Calculated properties

[HSE06 hybrid DFT] ZrPtSi (P63mc), (10-10) surface, 7.3 Å film: density of states within about 0.2 eV of the Fermi level = 0.480 states/eV per atom
[DFT (PBEsol)] MgLa3AlS7 (P63, #173), P_S center (site 3 of 3), 1/14 substitution: net spin moment of the cell = 1 μB, largest spin moment on one atom = 0.367 μB